Simulation summary

According to r²SCAN, Cl6Cs2FrI3 (C2/m) has a lowest optical-branch frequency at the BZ center (negative for an imaginary mode) of 33.01 cm⁻¹, an average electronic part of the relative permittivity of 3.219 and a directionally averaged long-wavelength refractive index of 1.794.
At the r²SCAN level, As2O6Sr (C2/m) shows a lowest optical-branch frequency at the BZ center (negative for an imaginary mode) of 100.9 cm⁻¹, an average electronic part of the relative permittivity of 3.477 and a directionally averaged long-wavelength refractive index of 1.865.
At the r²SCAN level, CdK2Rb2Sb2 (R-3m) shows a lowest optical-branch frequency at the BZ center (negative for an imaginary mode) of 24.92 cm⁻¹, a Tr(κ_L)/3 at 300 K of 0.696 W/m-K, a lattice contribution to the thermal conductivity normal to the c axis at 300 K of 0.735 W/m-K, a c-axis phonon thermal conductivity κ_ph at T = 300 K of 0.617 W/m-K and an isotropic average of the lattice thermal conductivity tensor at 300 K in the absence of isotopic disorder of 0.697 W/m-K.
At the MACE-MPA-0 (machine-learned potential) level, GeSiTi2Zr2 (P4mm) shows a lowest optical-branch frequency at the BZ center (negative for an imaginary mode) of 99.37 cm⁻¹.
According to PET-OMat-S+D3(BJ) (machine-learned potential), MgCd2Zn5O8 (P3m1) has a lowest optical-branch frequency at the BZ center (negative for an imaginary mode) of 29.95 cm⁻¹, a Tr(κ_L)/3 at 300 K of 12.23 W/m-K, a lattice contribution to the thermal conductivity normal to the c axis at 300 K of 15.31 W/m-K, a c-axis phonon thermal conductivity κ_ph at T = 300 K of 6.063 W/m-K and an isotropic average of the lattice thermal conductivity tensor at 300 K in the absence of isotopic disorder of 12.99 W/m-K.
According to r²SCAN, GaN2Ti (R3m) has a lowest optical-branch frequency at the BZ center (negative for an imaginary mode) of 95.45 cm⁻¹.
At the HISS level, B2CaO6Y (R-3) shows a lowest optical-branch frequency at the BZ center (negative for an imaginary mode) of 77.72 cm⁻¹.
At the r²SCAN level, Hg2Pb3Se3Te2 (Cm) (lattice fixed to that of Cd3Hg2Se3Te2) shows a lowest optical-branch frequency at the BZ center (negative for an imaginary mode) of 12.95 cm⁻¹.
At the PBEsol level, AlO3Ti (R-3) shows a lowest optical-branch frequency at the BZ center (negative for an imaginary mode) of 56.24 cm⁻¹.
According to PBEsol, Zr2Zn (I4/mmm) has a lowest optical-branch frequency at the BZ center (negative for an imaginary mode) of 149.1 cm⁻¹.
According to PET-OMat-S (machine-learned potential), BiTi2 (I4/mmm) (+1% (100) biaxial strain) has a lowest optical-branch frequency at the BZ center (negative for an imaginary mode) of 66.03 cm⁻¹.
According to HSE06, Sr2CoO3 (Immm) has a lowest optical-branch frequency at the BZ center (negative for an imaginary mode) of 123.2 cm⁻¹.
According to SG4, BiCuSn (F-43m) (pressure: 3 GPa) has a lowest optical-branch frequency at the BZ center (negative for an imaginary mode) of 103.5 cm⁻¹.
At the LDA level, CdF6Rb2 (Fm-3m) shows a lowest optical-branch frequency at the BZ center (negative for an imaginary mode) of 96.89 cm⁻¹.
At the PBEsol level, BaINSr (P6_3mc) shows a lowest optical-branch frequency at the BZ center (negative for an imaginary mode) of 32.78 cm⁻¹, an average electronic part of the relative permittivity of 6.051, a Tr(κ_L)/3 at 300 K of 1.689 W/m-K, a lattice contribution to the thermal conductivity normal to the c axis at 300 K of 1.887 W/m-K, a c-axis phonon thermal conductivity κ_ph at T = 300 K of 1.292 W/m-K and an isotropic average of the lattice thermal conductivity tensor at 300 K in the absence of isotopic disorder of 1.690 W/m-K.
At the r²SCAN level, I4InLi2Na (P2/m) shows a lowest optical-branch frequency at the BZ center (negative for an imaginary mode) of 33.14 cm⁻¹, an average electronic part of the relative permittivity of 4.311 and a directionally averaged long-wavelength refractive index of 2.076.
At the PBEsol level, BaSb (P-62m) shows a lowest optical-branch frequency at the BZ center (negative for an imaginary mode) of 52.30 cm⁻¹, a Tr(κ_L)/3 at 300 K of 1.656 W/m-K, a lattice contribution to the thermal conductivity normal to the c axis at 300 K of 1.700 W/m-K, a c-axis phonon thermal conductivity κ_ph at T = 300 K of 1.566 W/m-K and an isotropic average of the lattice thermal conductivity tensor at 300 K in the absence of isotopic disorder of 1.659 W/m-K.
At the PBEsol level, Sc2AlF9 (P-3m1) shows a lowest optical-branch frequency at the BZ center (negative for an imaginary mode) of 68.27 cm⁻¹, an average electronic part of the relative permittivity of 2.158, a directionally averaged long-wavelength refractive index of 1.469 and a double refraction (n_e − n_o) of 0.001.
At the MACE-MPA-0+D3(BJ) (machine-learned potential) level, cubic antiperovskite OSnSr3 (+1.6% strain applied along the [001] axis) shows a lowest optical-branch frequency at the BZ center (negative for an imaginary mode) of 76.49 cm⁻¹.
At the HSE06 level, In4NPAs2 (R3m) shows a lowest optical-branch frequency at the BZ center (negative for an imaginary mode) of 36.56 cm⁻¹.
According to r²SCAN, CuIn3P2Se2 (P-4m2) has a lowest optical-branch frequency at the BZ center (negative for an imaginary mode) of 47.52 cm⁻¹.
At the r²SCAN level, In2AsSb (Pmm2) shows a lowest optical-branch frequency at the BZ center (negative for an imaginary mode) of 35.27 cm⁻¹, a Tr(κ_L)/3 at 300 K of 10.15 W/m-K and an isotropic average of the lattice thermal conductivity tensor at 300 K in the absence of isotopic disorder of 10.18 W/m-K.
According to PBEsol, Ir3Mg (Imm2) (pressure: 6 GPa) has a lowest optical-branch frequency at the BZ center (negative for an imaginary mode) of 124.0 cm⁻¹.
According to PBEsol, Hg4Mg2STe5 (P3m1) has a lowest optical-branch frequency at the BZ center (negative for an imaginary mode) of 15.28 cm⁻¹.